First-principles data

formula	symmetry	system	theory	result
Ho1 K3 O7 Si2	P6_3/mcm	-	DFT-r2SCAN	root-mean-square displacement of oxygen along the c axis at 298 K 0.105 Å; rms thermal displacement of O atoms normal to the c axis at 298 K 0.106 Å
F5 Fe1 Mg1	P2_1/c	temperature: 300 K	r2SCAN+U	phonon frequency below which 50% of the heat is carried 58 cm⁻¹; phonon frequency below which 90% of the heat is carried 279 cm⁻¹